According to HSE06, C on N's site next to C on N's site in h-BN [P63/mmc] (at the measured lattice, charge +1, spin 1/2, about C2v symmetry, nucleus: C with 3 B at 1.51 to 1.54 Å, part of the defect and with the most spin, mean of 2 alike) has a smallest-magnitude principal value of the ¹³C hyperfine tensor of -10.2 MHz, a ¹³C hyperfine tensor eigenvalue with the second-largest absolute value of -11.1 MHz, a largest-magnitude principal component of the carbon-13 HFC tensor of 61.0 MHz and a part of the ¹³C hyperfine constant a_iso due to core-electron spin polarization of -26.4 MHz.

According to HSE06, B_C–B_C in diamond (carbon) (charge -1, spin 1/2, about D3d symmetry, nucleus: C with 3 C at 1.53 to 1.54 Å and 1 B at 1.56 Å, 1.56 Å from the atom with the most spin, mean of 6 alike) has a smallest-magnitude principal value of the ¹³C hyperfine tensor of -0.73 MHz, a ¹³C hyperfine tensor eigenvalue with the second-largest absolute value of -1.22 MHz, a largest-magnitude principal component of the carbon-13 HFC tensor of 8.42 MHz and a part of the ¹³C hyperfine constant a_iso due to core-electron spin polarization of -1.61 MHz.

According to HSE06, La_Hf–C_O in monoclinic hafnium(IV) oxide (charge -2, spin 1/2, on the O site with 4 Hf at a mean 2.20 Å, about C1 symmetry, nucleus: C with 3 Hf at 2.15 to 2.20 Å and 1 La at 2.37 Å, part of the defect and with the most spin) has a smallest-magnitude principal value of the ¹³C hyperfine tensor of -23.3 MHz, a ¹³C hyperfine tensor eigenvalue with the second-largest absolute value of -24.4 MHz, a largest-magnitude principal component of the carbon-13 HFC tensor of 155 MHz and a part of the ¹³C hyperfine constant a_iso due to core-electron spin polarization of -69.5 MHz.

According to HSE06, H_i–C_Si in 3C-carborundum [F-43m, No. 216] (3C polytype, charge 0, spin 1/2, about C3v symmetry, nucleus: C with 1 H at 1.09 Å and 3 Si at 1.85 Å, 2.74 Å from the atom with the most spin) has a smallest-magnitude principal value of the ¹³C hyperfine tensor of 39.1 MHz, a ¹³C hyperfine tensor eigenvalue with the second-largest absolute value of 39.1 MHz, a largest-magnitude principal component of the carbon-13 HFC tensor of 53.4 MHz and a part of the ¹³C hyperfine constant a_iso due to core-electron spin polarization of -4.20 MHz.